Compound  Method  Remark  Electronic reaction energy [eV]  Reaction free energy with each gas at 1 bar (200 °C) [eV]  Reaction free energy with each gas at 1 bar (300 °C) [eV]  Reaction free energy with each gas at 1 bar (400 °C) [eV]
reaction Zn(C2H5)2(g) + MoO2Cl2(g) → Mo(s) + ZnCl2(g) + C2H6(g) + 2 CO(g) + 2 H2(g)  RPBE//rev-vdW-DF2  this method missed its lab check, putting depositions too far uphill  2.18  -0.70  -1.21  -1.71
the reaction RhH(CO)4(g) + 9/2 O3(g) → Rh(s) + 4 CO2(g) + 9/2 O2(g) + 1/2 H2O(g)  optB88-vdW//rev-vdW-DF2  this method missed its lab check, putting depositions too far uphill  -17.75  -19.45  -19.85  -20.24